Calculated properties

* copper zinc gallium telluride (CuZn₂GaTe₄) (I-42m), temperature: 300: Boltzmann equation in PET-MAD, on a structure that the potential relaxed and DFT didn't directionally averaged lattice contribution to the thermal conductivity at 300 K (MLFF + BTE) 12.90 W/m·K, largest principal value of the lattice thermal conductivity tensor at 300 K (machine learning interatomic potential, phonon BTE) 12.99 W/m·K, κ_L along the lowest-κ direction at 300 K (MLIP, BTE) 12.85 W/m·K, lattice thermal conductivity anisotropy ratio κ_max/κ_min at 300 K (BTE, machine-learned potential) 1.01, mean lattice contribution to the thermal conductivity at 300 K with all elements monoisotopic (Boltzmann equation, machine-learnt potential) 13.26 W/m·K, MLIP-BTE average phonon linewidth normalized by frequency at 300 K 1.00 %
* barium copper oxide (BaCu₆O₄) (Pnna), temperature: 300: Boltzmann equation in PET-MAD, on a structure that the potential relaxed and DFT didn't directionally averaged lattice contribution to the thermal conductivity at 300 K (MLFF + BTE) 0.72 W/m·K, largest principal value of the lattice thermal conductivity tensor at 300 K (machine learning interatomic potential, phonon BTE) 0.81 W/m·K, κ_L along the lowest-κ direction at 300 K (MLIP, BTE) 0.60 W/m·K, lattice thermal conductivity anisotropy ratio κ_max/κ_min at 300 K (BTE, machine-learned potential) 1.35, mean lattice contribution to the thermal conductivity at 300 K with all elements monoisotopic (Boltzmann equation, machine-learnt potential) 0.72 W/m·K, MLIP-BTE average phonon linewidth normalized by frequency at 300 K 5.28 %
* cesium silver zirconium telluride (Cs₂Ag₂ZrTe₄) (P4₂/mcm), temperature: 300: Boltzmann equation in PET-MAD, on a structure that the potential relaxed and DFT didn't directionally averaged lattice contribution to the thermal conductivity at 300 K (MLFF + BTE) 0.61 W/m·K, largest principal value of the lattice thermal conductivity tensor at 300 K (machine learning interatomic potential, phonon BTE) 0.69 W/m·K, κ_L along the lowest-κ direction at 300 K (MLIP, BTE) 0.45 W/m·K, lattice thermal conductivity anisotropy ratio κ_max/κ_min at 300 K (BTE, machine-learned potential) 1.54, mean lattice contribution to the thermal conductivity at 300 K with all elements monoisotopic (Boltzmann equation, machine-learnt potential) 0.63 W/m·K, MLIP-BTE average phonon linewidth normalized by frequency at 300 K 3.61 %
* PdZn₂As₂O₈ (P-1), temperature: 300: Boltzmann equation in PET-MAD, on a structure that the potential relaxed and DFT didn't directionally averaged lattice contribution to the thermal conductivity at 300 K (MLFF + BTE) 5.81 W/m·K, largest principal value of the lattice thermal conductivity tensor at 300 K (machine learning interatomic potential, phonon BTE) 8.42 W/m·K, κ_L along the lowest-κ direction at 300 K (MLIP, BTE) 3.75 W/m·K, lattice thermal conductivity anisotropy ratio κ_max/κ_min at 300 K (BTE, machine-learned potential) 2.25, mean lattice contribution to the thermal conductivity at 300 K with all elements monoisotopic (Boltzmann equation, machine-learnt potential) 5.87 W/m·K, MLIP-BTE average phonon linewidth normalized by frequency at 300 K 1.94 %